Computed values

diamond cubic silicon, In–C complex (In(Si)–C(i)), charge 0, spin 1/2, about Cs symmetry, nucleus: Si with 4 Si at 2.33 to 2.36 Å, 3.41 Å from the atom with the most spin, mean of 2 alike
functional: r²SCAN on HSE06 geometries
remark: sensitive to the k-mesh
atomic spin population (Voronoi partitioning): 0.041 electrons